* RuSi$_{2}$ (Immm, No. 71): MACE-MPA-0 (machine-learned potential) (remark: doubtful: it relaxed to a cell whose proportions differ from the given one's by over 8%) E$_{f}$ -0.37 eV atom⁻¹ [experiment: RuSi2 (phase not stated): formation enthalpy = -16 kcal/mol, or -0.231 eV/atom (298 K)]
* Zn$_{8}$IrCu$_{3}$ (Pm-3m, No. 221): hybrid DFT (HSE06) E$_{f}$ 0.07 eV atom⁻¹